First-principles data

At the PBE level, H<sub>2</sub>PbMoO<sub>6</sub> (R-3, #148) shows a formation energy from the elements of -1.03 eV per atom.

According to PBEsol, LiCuZr<sub>4</sub>S<sub>8</sub> (F-43m, #216) has a formation energy from the elements of -1.51 eV per atom.

According to r2SCAN, Ba<sub>2</sub>ZrNbO<sub>6</sub> (P4/mmm, #123) has a formation energy from the elements of -3.39 eV per atom.

At the PBE level, Ga<sub>2</sub>NAs (R3m, #160) shows a formation energy from the elements of -0.04 eV per atom.

According to PET-OMAD-S (machine-learned potential), TiMo<sub>3</sub>N<sub>4</sub> (C2/m, #12) has a formation energy from the elements of -0.91 eV per atom.

According to PBEsol, TiNbAlC (P-6m2, #187) has a formation energy from the elements of -0.71 eV per atom.

According to PET-OMat-S (machine-learned potential), Co6Mn (P-3m1) has a formation energy from the elements of 0.02 eV per atom.

At the PET-OMAD-S (machine-learned potential) level, SiGe<sub>11</sub> (P3m1, #156) shows a formation energy from the elements of 0.01 eV per atom.